ZrCl4 adsorbate on GaN(0001) with H atop three out of four surface Ga atoms, not dissociated, surface concentration 0.95E14 cm-2 by r2SCAN+rVV10 (remark: not checked against measurements; the slab has an unscreened polarization field; a bond of the surface opens) => adsorption energy E_ads (negative = exothermic) -2.18 eV
O2 adsorbed on Ru(10-15) precovered with p-cymene at 0.6 molecules per nm², 1.69 nm² cell, cymene: p-cymene by optB88-vdW//rev-vdW-DF2 (remark: the same calculation in rev-vdW-DF2 missed its lab check on clean surfaces; an adsorbed state may be short-lived; it may split as it lands; the search may have missed a lower arrangement of the layer) => E_ads (negative if bound) -3.03 eV